Calculated properties

1. CsLa$_2$I$_4$Cl [I4/mcm, no. 140]: HSE06+D3 total magnetic moment per atom 0.00 μB per atom
2. Mn$_2$Fe$_4$BP$_2$ [Amm2, no. 38]: DFT-PBE E$_{form}$ -0.45 eV/atom